First-principles data

MnZrO3 (R3c), start: HSE06 by DFT (HSE06) → Eg (HSE06 starting point for G₀W₀) 4.58 eV